crystal; symmetry; system; theory; remark; ¹⁷⁷Hf A-tensor eigenvalue of smallest magnitude [MHz]; hafnium-177 hyperfine interaction tensor eigenvalue with the middle absolute value [MHz]; ¹⁷⁷Hf HFC principal value Aii (greatest in magnitude) [MHz]
HfO2; Pca21; vacancy of O next to a vacancy of O, charge -1, spin 1/2, on the O site with 4 Hf at a mean 2.18 Å and the O site with 4 Hf at a mean 2.18 Å, about C1 symmetry, nucleus: Hf with 6 O at 2.04 to 2.23 Å, 3.84 Å from the atom with the most spin; DFT-HSE06; "hardly checked against measurements for such a metal; this charge is never the stable one; the electron may be partly the host's own; the orbital term is left out, and may be large; the isotropic part lacks core polarization"; 59.0; 61.9; 77.0